Calculated properties

## ScTaCoRu (space group P4mm, No. 99)
r2SCAN meta-GGA results
slope of ln(magnetic moment) vs. ln(volume): 1.77
modulus of hydrostatic compression: 164 GPa

## K3Sr2PaTe6 (space group C2/m, No. 12)
r2SCAN+rVV10 results
number of 3p electrons per potassium atom in filled states: 6.0
DOS-weighted average of E − E_VBM over occupied K 3p states: -13.23 eV
number of 6d electrons per protactinium atom in filled states: 2.8
number of 5f electrons per protactinium atom in filled states: 1.7
DOS-weighted average of E − E_VBM over occupied Pa 5f states: -0.52 eV
number of 5s electrons per tellurium atom in filled states: 1.8

## ordered KI0.375Br0.5Cl0.125 (space group R-3m, No. 166)
r2SCAN+rVV10 results
valence-band hole effective mass within the ab plane: 2.8 m_0
m_h* along c: 21 m_0

## ZrPd2Au (space group I4/mmm)
r2SCAN meta-GGA results
ε″ (interband, 0.5 eV): 0.88
ε″ (interband, 0.75 eV): 4.0
ε″ (interband, 1 eV): 8.0
ε″ (interband, 1.25 eV): 11
ε″ (interband, 1.5 eV): 15
ε″ (interband, 2 eV): 26